Computed values

Calculations on the band of the twist of CH2 bonded to C and Si (mixed with the rock of CH3 bonded to C; the higher in wavenumber of 2 such; one mode per cell) at the reacting site after the step O-H* + Si(nPr)Cl3 → O-Si(nPr)Cl2* + HCl on amorphous SiO2 with 4.1 OH per nm² (1.5 nm² cell) with GGA-PBEsol (remark: not checked against measurements; one small patch, and a learned potential made the glass; the product may have lower forms) yield an infrared intensity (per cell, field normal to the surface) of 0.6 km/mol.
With r2SCAN+rVV10, we obtain for the band of the wag of PH2 bonded to Si (one mode per cell) at the reacting site after the step PH3(g) → PH2* + H* (at an adatom and the nearest rest atom (bare Si and bare Si)) on clean Si(111)-2×2 with adatoms (1.5 nm² cell) (remark: not checked against measurements; this method's intensities are noisy on Si and Ge, and weak ones by twofold or more; the product may have lower forms) an infrared intensity (per cell, field normal to the surface) of 0.8 km/mol.
With GGA-PBEsol, we obtain for the band of the N-H stretch of hydrogen-bonded NH bonded to two Si (2 modes per cell) on amorphous Si3N4 with 4.3 NH2/nm² and 4.3 NH/nm² (1.2 nm² cell) (remark: not checked against measurements; one small patch, and a learned potential made the glass) an infrared intensity (per cell, field normal to the surface) of 73 km/mol.
Calculations on the band of the rock of CH3 bonded to Si (the higher in wavenumber of 2 such; 3 modes per cell) at the reacting site after the step O-H* + SiMe3(NMe2) → O-SiMe3* + HNMe2 on amorphous Al2O3 with 7.2 OH per nm² (1.1 nm² cell) with GGA-PBEsol (remark: not checked against measurements; one small patch, and a learned potential made the glass; the product may have lower forms) yield an infrared intensity (per cell, field normal to the surface) of 57 km/mol.